Calculated properties

[HSE06 on r2SCAN geometries] amorphous Ga-Zn oxide (Ga:Zn = 1:5), O atom (bonded to 4 Zn; 2.93 Å from the defect) at an O vacancy (charge +2; the missing O was bonded to 4 Zn; nearest metals Zn at 2.1 Å, Zn at 2.6 Å, Zn at 2.7 Å, Zn at 2.8 Å and Zn at 3.4 Å) (remark: such values missed their lab check; a learned potential made the glass): quadrupole coupling C_Q of ¹⁷O = -2.42 MHz
[r2SCAN molecular dynamics] bare silicon (100) with p(2×2) dimer buckling, one impact of a neutral 75 eV Ar atom, normal incidence, aimed at a point 0.1 Å from the middle of the widest gap between the top atoms, trajectory passing 2.00 Å from a Si atom 1.4 Å below the top and 0.10 Å from a Si atom 2.7 Å below the top, slab at 0 K, depth measured down from the host's highest atom, negative above it (remark: one trajectory, not a mean): kinetic energy of the slab (at 0.7 fs) = 0.00 eV, kinetic energy of the slab (at 4.1 fs) = 0.00 eV, kinetic energy of the slab (at 7.5 fs) = 0.00 eV, kinetic energy of the slab (at 10.9 fs) = 0.01 eV, kinetic energy of the slab (at 14.4 fs) = 0.06 eV, kinetic energy of the slab (at 18 fs) = 0.61 eV
[binary-encounter-Bethe (BEB) theory on G0W0 levels//ωB97X-D3(BJ)] gaseous InCpCl2, name: dichloro(cyclopentadienyl)indium (remark: not checked against measurements): total electron-impact ionization cross section at 10 eV = 0.238 Å², total electron-impact ionization cross section at 12 eV = 1.09 Å², total electron-impact ionization cross section at 15 eV = 3.90 Å², total electron-impact ionization cross section at 20 eV = 8.93 Å², total electron-impact ionization cross section at 30 eV = 15.9 Å², total electron-impact ionization cross section at 50 eV = 21.5 Å²
[DD-RSH-CAM] rhombohedral YOF (R-3m), Re-for-Y substitution (Re_Y): distance from the Re atom to its nearest neighbour, O (charge +4) = 1.71 Å, displacement of the Re atom from the lattice site (charge +4) = 0.29 Å, distance from the Re atom to its nearest neighbour, O (charge +3) = 1.73 Å, displacement of the Re atom from the lattice site (charge +3) = 0.28 Å, distance from the Re atom to its nearest neighbour, O (charge +2) = 1.84 Å, displacement of the Re atom from the lattice site (charge +2) = 0.27 Å
[r2SCAN+rVV10] unsupported 6-cation-layer (100) slab cleaved from ferroelectric o-ZrO2 (Pca21), polar along c, bare 1×2 cell, Ce-doped (1 Ce for Zr per 51 Å² cell), dopants at the outermost cation layer (remark: not checked against measurements): mean change on doping in the bond vectors of cation layer 1 (counted from the face near the dopants) = 0.56 Å, mean change on doping in the bond vectors of cation layer 2 (counted from the face near the dopants) = 0.22 Å, mean change on doping in the bond vectors of cation layer 3 (counted from the face near the dopants) = 0.05 Å, mean change on doping in the bond vectors of cation layer 4 (counted from the face near the dopants) = 0.02 Å, mean change on doping in the bond vectors of cation layer 5 (counted from the face near the dopants) = 0.01 Å, mean change on doping in the bond vectors of cation layer 6 (counted from the face near the dopants) = 0.01 Å
[PBEsol (partly with r2SCAN force constants) + T-matrix and Boltzmann transport] ZnTe, Ga-for-Zn substitution (Ga_Zn), defects of charge +1 at 1 × 10²⁰ cm⁻³, no scattering by free electrons or holes (remark: the same calculation in r2SCAN missed its lab check on dopants that give free carriers; the defect's scattering is probably a little low): lattice thermal conductivity at 300 K (with only the defect's force-constant change) = 20.5 W/(m K)
[rev-vdW-DF2] Sc(Me-amd)Cp2 adsorbed on Al/Sc-terminated Al3Sc(111) precovered with 10.3 Sc per nm², 2.03 nm² cell, Me-amd: N,N'-dimethylacetamidinate (remark: the program warned about an electronic state; an adsorbate's ring lies on the surface, and has nearly left its metal; an adsorbed state may be short-lived; it may split as it lands): work function change on adsorption = -0.32 eV, highest harmonic wavenumber of the adsorbate = 3149 cm-1
[r2SCAN+rVV10] Cd (single atom) / free-standing pristine 1L 1T-TiS2, at the site where it adsorbs: Bader charge of Cd = 0.67 e, shortest Cd-S distance = 2.69 Å
[r²SCAN] hexagonal BN, C-for-B substitution (C_B), total spin moment of 1 μB in the 0 charge state and 0 μB in the -1 charge state (remark: such values missed their lab check): relaxation energy (charge 0, from the geometry of charge -1) = 0.86 eV, Huang Rhys factor (charge 0, from the geometry of charge -1) = 28, effective phonon energy (charge 0, along the 0/-1 configuration coordinate) = 27 meV, relaxation energy (charge -1, from the geometry of charge 0) = 0.50 eV, Huang Rhys factor (charge -1, from the geometry of charge 0) = 9.1, effective phonon energy (charge -1, along the 0/-1 configuration coordinate) = 45 meV
[RPBE//r2SCAN+rVV10] LaF3(0001), ligand transfer F* + BCl3 → Cl* + BFCl2, which hands Cl to a top La atom (originally bonded to 9 F), simulation cell with a 1.33 nm² cross-section parallel to the surface (remark: r2SCAN+rVV10 missed its lab check on barriers; a more strongly bound state lies off this path): overall barrier (largest rise from any state to a later one, desorption included) = 0.34 eV
[rev-vdW-DF2//r2SCAN+rVV10] clean Cu(100) surface after uptake of 3.9 F atoms/nm², removal of one surface atom as Cu(g), simulation cell with a 1.01 nm² cross-section parallel to the surface (remark: not checked against measurements; an upper bound): removal energy (at the easiest site found, with any ligands taken from the surface) = 3.67 eV
[RPBE] Al3Y (P63/mmc), interstitial O next to a vacancy of Y (remark: not checked against measurements): formation energy relative to that of O's most stable site (extreme Al-rich limit, where a native defect costs no energy) = 0.08 eV, formation energy relative to that of O's most stable site (extreme Y-rich limit, where a native defect costs no energy) = 3.15 eV, formation energy relative to that of O's most stable site (chemical potentials midway between their two extremes) = 1.62 eV
[r²SCAN] bulk Ge (Fd-3m) containing Ti_Ge defects at a site fraction of 1.56% (6.8×10²⁰ cm⁻³), periodically repeated neutral dopants, lattice constants fixed at the undoped r2SCAN values (remark: not checked against measurements): calculated change in the band gap from the dopants' lattice strain alone = -0.017 eV
[ωB97M-V//r2SCAN+rVV10] AlMe2(OiPr) adsorbed on aminated monoclinic HfO2(001), with 3.8 bridging NH2 and 3.8 bridging OH per nm², molecular adsorption, coverage 0.95 nm⁻² (remark: not checked against measurements; counts from the monomer, though the vapour can be largely dimers; the surface is metastable, as it has a lower form): adsorption energy (negative if bound) = -2.57 eV
[ωB97M-V/SMD//B3LYP-D4] intermediate of the Si(GeH3)3-OH + HF reaction (SiGe cluster model, Si–O cleavage, in water), 3 further explicit waters, etchant at 1 mol/L, associative path; at this point: adduct: Si-O Wiberg bond order (bond to the leaving group) = 0.66, intrinsic atomic orbital charge on the central Si = 0.86 e, intrinsic atomic orbital charge on the leaving O = -0.86 e, Si-F Wiberg bond order (new bond) = 0.35
[HSE06] MgO, Zr-for-Mg substitution (Zr_Mg), charge 0, spin 1, about D4h symmetry, nucleus: Zr with 6 O at 2.21 to 2.28 Å, part of the defect and with the most spin: net spin on the atom (in its Voronoi cell) = 1.308 electrons, net s spin on the atom (in its PAW sphere) = 0.096 electrons, net p spin on the atom (in its PAW sphere) = -0.007 electrons, net d spin on the atom (in its PAW sphere) = 0.962 electrons, net f spin on the atom (in its PAW sphere) = 0.001 electrons
[ωB97X-D3(BJ)] the product complex of the gas-phase ligand exchange Ga(C2H5)F2 + Zn(C2H5)2 → Ga(C2H5)2F + Zn(C2H5)F, singlet: entropy at 298 K and 1 bar relative to the separated reactants = -175.3 J/(mol K), F-Zn distance (additional bond between the two reactants) = 1.97 Å, F-Zn Mayer bond order (additional bond between the two reactants) = 0.38, total Hirshfeld charge on the first reactant's atoms = -0.21 e
[r2SCAN+rVV10 on rescaled rev-vdW-DF2 geometries] Ru in place of one Ti atom 1.0 Å below the Si-terminated C49-TiSi2(021) surface, axes a < c < b (remark: the same calculation in rev-vdW-DF2 missed its lab check on pure metals; the real surface would probably be partly covered by its own adatoms): substitution energy (Ru taken from solid Ru, Ti returned to solid Ti) = 0.45 eV, segregation energy (from the like site 4.5 Å deep, negative if this site is favored) = -1.42 eV
[rev-vdW-DF2 on r2SCAN+rVV10 geometries] phosphosilicate glass with one P to eight Si (modelled as Si32P4O74), reaction P-O + CH3OH → P-OCH3 + H-O of one molecule with one P-O bond, at one 1.56 Å bond picked as typical, with the attacked P bonded to 4 O, and the leaving O to 1 P and 1 Si at an angle of 124° to the bond (remark: not checked against measurements; the glass is a bond-switching model): energy of the molecule beside the bond before it reacts (relative to the free gas and the empty glass) = 0.15 eV
[LAK on r2SCAN geometries] wurtzite CdSe (P6₃mc) with an Br-for-Se substitution of 6.25%, 1.1×10²¹ per cm³, periodically arranged neutral impurities, cell dimensions from r2SCAN+rVV10 for the undoped crystal, no spin-orbit interaction (remark: not checked against measurements): Fermi level above the conduction band edge (undoped host with as many electrons in rigid bands) = 1.420 eV, density of states at the Fermi level (undoped host with as many electrons in rigid bands) = 2.1e+21 per eV per cm³
[optB88-vdW//rev-vdW-DF2] the reaction Co(acac)2(g) + (CH3)3CNH2(g) → Co(s) + 2 OCHCHCO(g) + CHCNH2(g) + 3 C2H6(g), acac: acetylacetonate (remark: this method missed its lab check, putting depositions too far uphill): electronic reaction energy = 5.30 eV, reaction free energy with each gas at 1 bar (200 °C) = 1.60 eV, reaction free energy with each gas at 1 bar (300 °C) = 0.91 eV, reaction free energy with each gas at 1 bar (400 °C) = 0.23 eV
[PBEsol] polar Pca2₁ phase of Hf0.5Zr0.5O2 with 12.5 cat.% Sc and compensating vacancies on 3.12% of O sites, epitaxially strained to the (111) plane of the polar phase at 0% biaxial strain, in its own lowest-energy orientation, single Hf14Zr14Sc4O62 SQS (remark: not checked against measurements): shortest edge of the pseudocubic cell = 5.041 Å, middle edge of the pseudocubic cell = 5.083 Å, longest edge of the pseudocubic cell = 5.206 Å
[TASK] interstitial H near the interface of SiO2 on relaxed Si0.75Ge0.25(001), in Si0.75Ge0.25, 0.2 Å from interface 1, bonds to 2 Si in charge state +1, to 1 Si in charge state -1 (remark: one site in one model; a metastable level in HSE06; the same calculation in HSE06 missed its lab check): transition level above valence band of Si0.75Ge0.25 (+1/0) = 0.72 eV
[RPBE on rescaled r2SCAN geometries] Ni2Al3 (P-3m1), freestanding 0.42-nm-thick (10-10)-oriented thin film, 4 atomic planes, both outermost planes Al, [0001] transport at 300 K (remark: not checked against measurements; very sensitive to the Fermi level): ballistic conductance per width (Fermi level shifted by -0.2 eV) = 1.49 G₀/nm, ballistic conductance per width (Fermi level shifted by -0.1 eV) = 0.584 G₀/nm, ballistic conductance per width (Fermi level shifted by +0.1 eV) = 1.36 G₀/nm, ballistic conductance per width (Fermi level shifted by +0.2 eV) = 1.60 G₀/nm